{"formula": "cubic TiGe53", "sg": "F-43m", "xc": "r²SCANh", "density [g/cm³]": 5.26}